{"compound": "K2BeO2", "space_group": "P21/c", "method": "r2SCAN meta-GGA", "shear modulus [GPa]": 14, "Young's modulus E [GPa]": 37}
{"compound": "MgHf2ZrN4", "space_group": "I4/mmm", "method": "r2SCAN meta-GGA", "shear modulus [GPa]": 184, "Young's modulus E [GPa]": 443}
{"compound": "wurtzite magnesium selenide", "space_group": "P63mc", "method": "r2SCAN meta-GGA", "shear modulus [GPa]": 17, "Young's modulus E [GPa]": 47}
{"compound": "PdPtCu", "space_group": "C2/m", "method": "r2SCAN meta-GGA", "shear modulus [GPa]": 68, "Young's modulus E [GPa]": 185}
{"compound": "cristobalite-type phosphorus oxynitride", "space_group": "I212121", "method": "r2SCAN meta-GGA", "shear modulus [GPa]": 60, "Young's modulus E [GPa]": 133}
{"compound": "TaON", "space_group": "P21", "method": "r2SCAN meta-GGA", "shear modulus [GPa]": 123, "Young's modulus E [GPa]": 312}
{"compound": "hexagonal WC", "space_group": "P-6m2", "method": "r2SCAN meta-GGA", "shear modulus [GPa]": 297, "Young's modulus E [GPa]": 715, "measured": "shear modulus = 265 GPa, Young's modulus = 704 GPa"}
{"compound": "PbGe13O28", "space_group": "Cmmm", "method": "r²SCAN+rVV10", "shear modulus [GPa]": 134, "Young's modulus E [GPa]": 341}
{"compound": "thorium oxysulfide", "space_group": "P4/nmm", "method": "r2SCAN meta-GGA", "shear modulus [GPa]": 68, "Young's modulus E [GPa]": 177}
{"compound": "B1 sodium fluoride", "method": "r2SCAN meta-GGA", "shear modulus [GPa]": 36, "Young's modulus E [GPa]": 88, "measured": "shear modulus = 31 GPa (cubic, polycrystal, 293 K), Young's modulus = 76 GPa"}
{"compound": "CsAu", "space_group": "Fm-3m", "method": "r2SCAN meta-GGA", "shear modulus [GPa]": 4, "Young's modulus E [GPa]": 11}
{"compound": "double perovskite neodymium magnesium titanate", "method": "r2SCAN meta-GGA", "shear modulus [GPa]": 92, "Young's modulus E [GPa]": 234}
{"compound": "Th2N2S", "space_group": "P-3m1", "method": "r2SCAN meta-GGA", "shear modulus [GPa]": 66, "Young's modulus E [GPa]": 169}
{"compound": "Pt3B12S8", "space_group": "R-3m", "method": "r2SCAN meta-GGA", "shear modulus [GPa]": 62, "Young's modulus E [GPa]": 158}
{"compound": "LiScC", "space_group": "P4/nmm", "method": "r2SCAN meta-GGA", "shear modulus [GPa]": 75, "Young's modulus E [GPa]": 180}
{"compound": "LiPN2", "space_group": "Pna21", "method": "r2SCAN meta-GGA", "shear modulus [GPa]": 113, "Young's modulus E [GPa]": 268}